According to ωB97M-V/SMD//B3LYP-D4, the first transition state in the aqueous cleavage of the Sn-O bond of Sn(OH)F2-OSn(OH)3 (a cluster model of SnO2) by HF with H3O⁺ (3 further explicit waters, etchant at 1 mol/L, its parts already together, a path on which the metal first binds the new group; at this point: Sn-F forms and H transfer) (remark: the vibrations don't confirm a saddle) has a Sn-O Wiberg bond order (bond to the leaving group) of 0.41, an intrinsic atomic orbital charge on the central Sn of 2.09 e and an intrinsic atomic orbital charge on the leaving O of -0.85 e.